Calculations on an Er-for-Al substitution (ErAl) in AlGa3P4 (space group P-43m) (ordered compound, μi set to the pure elements) with rev-vdW-DF2 with HSE06 band edges (remark: the guest's 4f shell is frozen; not checked against measurements) yield a formation energy with the Fermi level at midgap of 0.58 eV and a favoured charge state with the Fermi energy at the middle of the band gap of 0.00 e.